1. TiTe in P4/nmm, neutral N interstitial, 32-atom cell: DFT (LDA) D(E) averaged from about 0.4 eV below to about 0.4 eV above E_F 0.760 states/eV per atom
2. Zr-Ti-Zn compound ZrTiZn₄ in #216: DFT-PBEsol D(E) averaged from about 0.4 eV below to about 0.4 eV above E_F 0.707 states/eV per atom, spin polarisation of the electronic states near the Fermi level -18.83 %, largest single-site spin moment (m_max) 1.140 μB
3. Ba-Sr-Ag compound BaSr₂Ag₆ in #191: DFT-PBEsol heat of formation -0.24 eV atom⁻¹
4. ReB2-type WB2 in P63/mmc, C substituting for B, 1 in 16: DFT-r2SCAN D(E) averaged from about 0.4 eV below to about 0.4 eV above E_F 0.150 states/eV per atom
5. Ti-Ru-Pd compound Ti₄RuPd in #123, (101)-oriented surface, 11.7 Å thin film: DFT-r2SCAN mean nearest-neighbour (NN) spacing 2.617 Å, slab thickness between the outermost nuclei 10.68 Å, closest atom–atom distance 2.417 Å
6. Y₄AlSe₂ (yttrium aluminum selenide) in #63, (110)-oriented surface, 7.6 Å thin film: r2SCAN+SOC D(E) averaged from about 0.2 eV below to about 0.2 eV above E_F 0.701 states/eV per atom
7. Mg₂ZnHgSe₂Te₂ in #38: DFT-HSE06 average electron effective mass 0.13 m_e
8. Ca-Pt-Cu-Ga compound CaPtCuGa₂ in #129, (100)-oriented surface, 6.4 Å thin film: SG4 (remark: doubtful) D(E) averaged from about 0.2 eV below to about 0.2 eV above E_F 0.389 states/eV per atom
9. KNaEuNbO5 in P4/nmm, (100) surface, 5.6 Å film: DFT-HSE06 (remark: doubtful: it includes the strain energy of another functional's geometry) surface energy γ 0.76 J/m2
10. Pt-Pd-Sn compound Pt₆PdSn in #123: DFT-r2SCAN lattice parameter along the a axis 3.994 Å, lattice parameter c 7.876 Å
11. ThIrBi in F-43m, (110) surface, 12.0 Å film: HISS calculated E_g (direct) 0.160 eV
12. Ta2AuAl in I4/mmm, (100) surface, 9.7 Å film: DFT-HSE06 D(E) averaged from about 0.2 eV below to about 0.2 eV above E_F 0.513 states/eV per atom
13. YMn₂B₂ (yttrium manganese boride) in #139: PET-OMat-S (machine-learned potential) isotropic shear modulus μ (Hill approximation) 86.33 GPa, Young's modulus (Voigt–Reuss–Hill average) 192.7 GPa, elastic constant C11 181.7 GPa, elastic constant C12 59.45 GPa, elastic constant C13 42.38 GPa, elastic constant C33 120.3 GPa
14. TiPdTe₄ (titanium palladium telluride) in #164, neutral Ti on the Pd site (TiPd), simulation box of 24 atoms: DFT-HSE06 D(E) averaged from about 0.4 eV below to about 0.4 eV above E_F 0.411 states/eV per atom
15. V-Pd-Zn compound VPd₂Zn in #123: DFT-HSE06 D(E) averaged from about 0.4 eV below to about 0.4 eV above E_F 0.443 states/eV per atom
16. KCu₂NbSe₄ (potassium copper niobium selenide) in #6, Ni substitutional on Cu (NiCu) (site 2 of 2), site fraction 1/8: DFT-HSE06 calculated widest gap in the density of states around E_F 2.365 eV, calculated E_LUMO − E_HOMO 2.365 eV, net spin magnetisation per cell 1 μB, largest single-site spin moment (m_max) 0.967 μB
17. Ba₂SiSe₅ in #8, neutral Se on the Si site (SeSi), supercell size: 32 atoms, reference: pure elements: r2SCAN+SOC (remark: doubtful: it includes the strain energy of another functional's geometry) defect formation enthalpy ΔH_f 2.82 eV
18. AlZn₁₅S₁₀Te₆ in #1: DFT-PBEsol lattice parameter along the a axis 7.955 Å, lattice constant b 7.955 Å, lattice parameter c 13.59 Å
19. Cd3ZnTeSe3 in Cm: DFT-PBEsol isotropic shear modulus μ (Hill approximation) 17.67 GPa, Young's modulus (Voigt–Reuss–Hill average) 47.66 GPa, largest normal-mode wavenumber at the simulation cell's Brillouin-zone center 206.4 cm⁻¹, mixing energy relative to Cd₃ZnTe₄ and Cd₃ZnSe₄ in the I-42m structure 8.112 meV/atom, Poisson's ratio (Voigt–Reuss–Hill average) 0.349, longitudinal wave velocity of the polycrystalline aggregate 3.645 km s⁻¹
20. CuAu₂Te₄ (copper gold telluride) in #12: DFT-PBEsol closest atom–atom distance 2.675 Å
21. HfCoGe (hafnium cobalt germanide) in #62, (100)-oriented surface, 6.4 Å thin film: DFT-HSE06 calculated bandgap 0.00 eV
22. La₂Ti₂O₇ (lanthanum titanium oxide) in #12, (110)-oriented surface, 17.3 Å thin film: DFT-HSE06 VBM depth below vacuum 7.14 eV
23. Zr-Ti-Pd compound ZrTiPd in #107, (110)-oriented surface, 11.2 Å thin film: DFT-r2SCAN work function φ 3.83 eV
24. MgLu₂TiO₆ (magnesium lutetium titanium oxide) in #148: DFT-PBEsol (remark: without LO-TO splitting) highest optical phonon frequency at Γ 708 cm⁻¹
25. Ag2Pd4Al in P1: revTPSS calculated bandgap 0.00 eV
26. HfZrTa₂Te₈ (hafnium zirconium tantalum telluride) in #164, neutral vacant Ta site (VTa), supercell size: 36 atoms, reference: pure elements: HSE06+D3(BJ) (remark: doubtful: it includes the strain energy of another functional's geometry) defect formation enthalpy ΔH_f 2.32 eV
27. ZrOTe in #129, two-dimensional crystal, 1-layer slab: rVV10 heat of formation -2.15 eV atom⁻¹
28. V5Al4 in I4/mmm, Nb substituting for V (next to 6 Al and 6 V), 1 in 15: vdW-DF3-opt1 D(E) averaged from about 0.4 eV below to about 0.4 eV above E_F 0.706 states/eV per atom
29. Ti₆O (titanium oxide) in #65, (100)-oriented surface, 8.8 Å thin film: DFT-r2SCAN surface energy γ 2.11 J/m2
30. Ba-Au-Sn compound BaAuSn₃ in #107, (100)-oriented surface, 7.5 Å thin film: PET-MAD-S 1.6 (machine-learned potential) surface energy γ 0.52 J/m2
31. Al7P5As2 in R3m: DFT-r2SCAN lattice parameter along the a axis 3.914 Å, lattice parameter c 67.12 Å
32. In₃Ga₅N₈ (indium gallium nitride) in #6, neutral vacant In site (VIn) (site 2 of 3), supercell size: 32 atoms, reference: pure elements: DFT-r2SCAN defect formation enthalpy ΔH_f 5.90 eV